{"compound": "AlS2", "space_group": "P-1", "system": "on the lattice of GaS2", "method": "r2SCAN+D3(BJ)", "K0 [GPa]": 25}
{"compound": "Ni6PtGe4", "space_group": "P3m1", "method": "PET-OMat-S (machine-learned potential)", "K0 [GPa]": 153}
{"compound": "MgNi6Ga", "space_group": "P4/mmm", "method": "DFT-HSE06", "K0 [GPa]": 153}
{"compound": "La2CCl2", "space_group": "P-3m1", "method": "rVV10", "K0 [GPa]": 37}
{"compound": "ordered In0.25Sc0.125Al0.625N", "space_group": "Cm", "method": "PET-OMAD-S (machine-learned potential)", "K0 [GPa]": 169}
{"compound": "Nb3Ru5Ni4", "space_group": "Pmmm", "method": "MACE-MPA-0 (machine-learned potential)", "K0 [GPa]": 248}
{"compound": "TiIr7", "space_group": "Fm-3m", "method": "DFT-PBEsol", "K0 [GPa]": 357}
{"compound": "K2GeCl6", "space_group": "I4/m", "method": "DFT-r2SCAN", "K0 [GPa]": 17}
{"compound": "Lu3O4I", "space_group": "P4/mmm", "system": "on the lattice of Lu3O4At", "method": "DFT-PBEsol", "K0 [GPa]": 67}
{"compound": "MnGeN2", "space_group": "P63/mmc", "method": "DFT-HSE06", "K0 [GPa]": 199}
{"compound": "NbRuIr2", "space_group": "P4/mmm", "method": "optB88-vdW", "K0 [GPa]": 308}
{"compound": "In4GaScSb6", "space_group": "Pmm2", "method": "PET-OMAD-S (machine-learned potential)", "K0 [GPa]": 43}